Si(110) with top-site H termination (one H per top Si atom) and 7.2 Cl per nm² substituted for H, removal of one surface atom as SiCl4(g), cell area 1.25 nm² / r²SCAN+rVV10 (remark: not checked against measurements; an upper bound) / E$_{rem}$, lowest value among the sites found, any ligands sourced from the surface 4.19 eV